Simulation summary

Crystal & Space group & Case & Method & Magnetic moment per atom [μ_B/atom] \\
\hline
Co₇Fe₃ intermetallic & P3m1 & - & GGA-PBE & 1.84 \\
lead titanium ruthenium oxide Pb₂TiRuO₆ & Pmm2 & (001)-plane biaxial strain: -0.8% & HSE06 & 0.20 \\
HfZrVTe6 & P3m1 & +4.5% uniaxial strain along [1-100], other dimensions held & PBE+D3(BJ) & 0.14 \\
Mn2Rh2SbBi3 & Pm & - & GGA-PBE & 0.00 \\
sodium cobalt ruthenium oxide Na₂CoRuO₄ & C2/m & - & HSE06 & 0.62 \\
CrOCl & - & sheet, +1.6% biaxial strain in its plane & revPBE & 1.00 \\
CuZr & Pm-3m & - & revPBE & 0.00 \\
Fe₇CoNi₆ intermetallic & P4/mmm & -1.2% axial strain in the [001] direction & GGA-PBEsol & 1.61 \\